Simulation summary

1. indium(III) arsenide (InAs), Bi at the As position (Bi_As), zero net charge: PBEsol distance from Bi to In (the 4 nearest In) 2.82 Å